Calculated properties

| Crystal | Space group | Case | Functional | Remark | Result |
|---|---|---|---|---|---|
| Sr2BiScO6 | P21/c | Sc vacancy | r²SCAN with HSE06 band edges | - | number of singly occupied orbitals in the +3 charge state 0.00; number of singly occupied orbitals in the +2 charge state 1; number of singly occupied orbitals in the +1 charge state 0.00; number of singly occupied orbitals in the 0 charge state 1; number of singly occupied orbitals in the -1 charge state 0.00; number of singly occupied orbitals in the -3 charge state 0.00 |
| 4H-carborundum | - | Cd(C), Wyckoff site 2b, x = 1/3, y = 2/3, z = 0.44 | r²SCAN with HSE06 band edges | further charges may be stable | number of singly occupied orbitals in the +4 charge state 0.00; number of singly occupied orbitals in the +3 charge state 1; number of singly occupied orbitals in the -1 charge state 1 |
| PtS₂ (platinum disulphide) | R3̄m, no. 166 | As(S) | r²SCAN+rVV10 with HSE06 band edges | further charges may be stable | number of singly occupied orbitals in the 0 charge state 1; number of singly occupied orbitals in the -1 charge state 0.00 |
| YAB (YAl3(BO3)4) | R32 | B vacancy, site 9e at 0.56 0 0.5 | r²SCAN with HSE06 band edges | further charges may be stable | number of singly occupied orbitals in the +2 charge state 1; number of singly occupied orbitals in the +1 charge state 0.00; number of singly occupied orbitals in the -1 charge state 0.00; number of singly occupied orbitals in the -2 charge state 1; number of singly occupied orbitals in the -3 charge state 0.00 |